r²SCAN+rVV10 run on clean W(110) surface after uptake of 1.2 F atoms/nm², 0.85 nm² cell finished: pre-modification mean Bader charge of surface W that becomes bonded to 1 added F = -0.07 e, mean net atomic charge (Bader) after modification, surface W with 1 added F neighbours = 0.23 e, starting mean length of the surviving W–W back bonds at surface W to which 1 added F will be bonded = 2.718 Å, mean d(W–W) of intact back bonds, post-modification, surface W with 1 added F = 2.740 Å
r²SCAN-D4//ωB97X-D3(BJ) run on gaseous MoCl2(CO)3⁺, doublet, cation of: tricarbonyldichloromolybdenum finished: electronic spin-state splitting E_quartet − E_doublet = 0.44 eV
HSE06 on r²SCAN geometries run on amorphous oxide with a metal composition of In:Ga:Zn = 1:1:4, O atom (bonded to 2 In, 1 Ga and 1 Zn; 3.98 Å from the defect) at an O vacancy (charge 0; the missing O was bonded to 1 In and 3 Zn; nearest metals Zn at 1.5 Å, Zn at 1.7 Å, In at 1.9 Å, Zn at 2.5 Å and Zn at 3.6 Å) (remark: such values missed their lab check; a learned potential made the glass) finished: ¹⁷O quadrupolar coupling constant C_Q = -3.11 MHz
rev-vdW-DF2 run on HCl adsorption complex on clean Ru(101̄0), coverage 1.09 per nm², reacted: split into Cl (on Ru) and H (on Ru), 1 Cl-H bond opened (remark: the same calculation in r2SCAN+rVV10 missed its lab check) finished: reactive chemisorption energy, gas-phase reference (negative = exothermic) = -2.33 eV
ωB97M-V//ωB97X-D3(BJ) run on gas-phase silyl group transfer between Al(CH₃)₃ and SiHCl₃ producing Al(SiCl₃)(CH₃)₂ and CH₄ finished: Eckart tunneling correction factor for the highest transition state at 100 °C = 3.8, Eckart tunneling correction factor for the highest transition state at 200 °C = 2.1, Eckart tunneling correction factor for the highest transition state at 300 °C = 1.6, Eckart tunneling correction factor for the highest transition state at 400 °C = 1.4
HSE06 run on hexagonal GaN, V_Ga-Fᵢ complex, charge +1, spin 3/2, about C3v symmetry, nucleus: Ga with 4 N at 1.94 to 1.96 Å, 4.71 Å from the atom with the most spin, mean of 6 alike (remark: a state with opposed spins is lower; the ground state is unsure) finished: C_Q(⁶⁹Ga) = 2.42 MHz, nuclear quadrupole coupling asymmetry η = 0.76, Voronoi spin population of the atom = 0.003 electrons, net p-electron spin within the atom's projector augmented-wave sphere = 0.003 electrons, d-orbital spin population in the atom's PAW sphere = 0.001 electrons
r²SCAN-D4//ωB97X-D3(BJ) run on gas-phase ion-pair formation e⁻ + SrMe2 → SrMe⁺ + CH3⁻ + e⁻ (remark: not checked against measurements) finished: thermochemical threshold E_th(0 K) = 7.03 eV
HSE06 run on rock-salt MgO, C_O, charge +4, C relaxed off the site, like an interstitial beside a vacancy finished: length of each of the 3 shortest C–O contacts, counting neighbors of C and of its unrelaxed position = 1.45 Å, C–O stretching force constant for the 3 nearest O atoms among the neighbors of C and of its initial site = 12.4 eV/Å², length of each of the 3 shortest C–Mg contacts, counting neighbors of C and of its unrelaxed position = 2.12 Å, C–Mg stretching force constant for the 3 nearest Mg atoms among the neighbors of C and of its initial site = 7.9 eV/Å², interatomic distance between C and the 4th nearest of the magnesium atoms neighboring it or its starting position = 2.20 Å, longitudinal spring constant between carbon and its 4th nearest magnesium atom among the neighbors of its relaxed and initial positions = 6.4 eV/Å²